Computed values

Li5GaO4 (Pmmn); HSE06; theoretical band gap Eg: 5.8 eV
FeSeO4 (Cmcm); r2SCAN+U; shear modulus of elasticity: 35.8 GPa; elastic modulus: 90.9 GPa; Poisson's ratio ν: 0.27; theoretical density: 4.36 g/cm³; bulk modulus under hydrostatic loading: 60.2 GPa; elastic anisotropy (universal index): 0.76
orthorhombic BaIrP (Cmce); r2SCAN; Ba-5d N(EF) per eV per Ba atom: 0.31; Ir-5d N(EF) per eV per Ir atom: 0.37; P-3p N(EF) per eV per P atom: 0.26
monoclinic CaYAuTe3 (P2_1/m); r2SCAN+rVV10; elastic tensor component C44: 19.0 GPa; elastic tensor component C55: 15.0 GPa; elastic tensor component C66: 28.2 GPa; elastic tensor component C15: -3.8 GPa; elastic tensor component C25: 1.0 GPa; elastic tensor component C35: 0.3 GPa
tetragonal Zr3ZnIn2 (P4/mmm); r2SCAN; elastic tensor component C11: 158 GPa; elastic tensor component C12: 69.6 GPa; elastic tensor component C13: 79.9 GPa; elastic tensor component C33: 148 GPa; elastic tensor component C44: 76.4 GPa; elastic tensor component C66: 40.1 GPa
Cs2Bi(CO3)2 (C2/m); r2SCAN; energy offset ΔE to the next same-spin valence band: 1.20 eV
rhombohedral SrUO4; r2SCAN; mh (∥ ab): 1.5 m₀; hole effective mass along c: 4.0 m₀
Pd14CuSi (Amm2); r2SCAN; formation energy: -0.1 eV per atom
monoclinic (NH4)2CdNi(SCN)6 (P2_1/c); r2SCAN+rVV10; formation energy: -0.1 eV per atom
trigonal SbTe (P-3m1), Mössbauer signal from 121Sb nuclei; r2SCAN+rVV10; mean isomer shift δ with respect to InSb: -5.01 mm/s
rhombohedral Zr3O2 (R-3c); r2SCAN; CIELAB lightness: 75; CIELAB a*: 2; b* coordinate in CIELAB colour space: 3; chroma C*: 4
monoclinic Ba3Sr5MnTi7O24 (Cm); HSE06; theoretical band gap Eg: 3.2 eV